Calculated properties

According to SevenNet-0 (machine-learned potential), K3TaSeTe3 in Cm (Cm order with 50% unlike pairs) has a relative energy vs. R3m ordering of -0.066 meV atom⁻¹.